cubic yttria (Ia$\bar{3}$, no. 206), chlorine diffusing interstitially, path: the lowest for long-range travel, charge +1 by hybrid DFT (HSE06) (remark: a rival form or path lies close; not checked against measurements) -> lowest principal value of the saddle's elastic dipole less the ground state's orientation average (positive if it expands the crystal) -6.6 eV, middle principal value of the saddle's elastic dipole less the ground state's orientation average (positive if it expands the crystal) -2.1 eV, highest principal value of the saddle's elastic dipole less the ground state's orientation average (positive if it expands the crystal) 3.9 eV
BN (F-43m), Sc migration by the vacancy mechanism, path: the lowest for long-range travel, on B's site, paired with a vacancy of B, charge -3 by DFT (PBEsol) (remark: not checked against measurements) -> lowest principal value of the saddle's elastic dipole less the ground state's orientation average (positive if it expands the crystal) -22.9 eV, middle principal value of the saddle's elastic dipole less the ground state's orientation average (positive if it expands the crystal) 1.4 eV, highest principal value of the saddle's elastic dipole less the ground state's orientation average (positive if it expands the crystal) 22.9 eV